DFT results

When GaSiTe3(0001) in P-31m, #162 is calculated with r²SCAN+rVV10, the specific surface energy is 0.15 J m-2.
When Mo3S3Br(10-11) in R-3, #148 is calculated with r2SCAN meta-GGA, the specific surface energy is 0.34 J m-2.
We ran r2SCAN meta-GGA on Zn2Sn2AsP3(210) in C2, #5 and found that its specific surface energy is 0.82 J m-2.
We ran r²SCAN+rVV10 on SrBiMn2O6(110) in I4mm, #107 and found that its specific surface energy is 1.24 J m-2.